Simulation summary

| Crystal | Space group | Case | Theory | Theoretical band gap [eV] | experiment |
|---|---|---|---|---|---|
| SnN2 | Pa-3 | (001) surface, 7.6 Å film | HSE06 | 1.00 | - |
| orthorhombic HgS (mercury sulfide) | Pmmn | (100) face, thickness t = 6.3 Å | HSE06 | 1.73 | bulk HgS (cinnabar (alpha), P3121): band gap 2.1 eV (direct) |
| monoclinic intermetallic Ta₂WMo₆ | C2/m | - | HSE06 | 0.00 | - |
| triclinic Ba₃CaW₂O₆F₈ | P1 | - | HSE06 | 5.34 | - |